Mn₃WO₆ (R3, #146), neutral manganese monovacancy (VMn) (site 2 of 3), 40-atom cell / DFT-PBEsol / net spin magnetic moment per cell 17 μB / maximum atom-resolved spin moment 4.038 μB
In₇GaSe₅S₃ (P3m1, #156), chlorine substitutional on sulfur (ClS) (site 3 of 3), 1 in 12 / r2SCAN+D3(BJ) (remark: doubtful: the moment doesn't fit the electron count, so bands are partly filled on this k-mesh) / net spin magnetic moment per cell 0.556 μB / maximum atom-resolved spin moment 0.061 μB